Computed values

RPBE predicts that transgranular (lattice) diffusion of Ru in fcc Cu (remark: the same calculation in r2SCAN missed its lab check) has a migration barrier of the pair of substitutional Ru and a vacancy on Cu sites of 1.22 eV.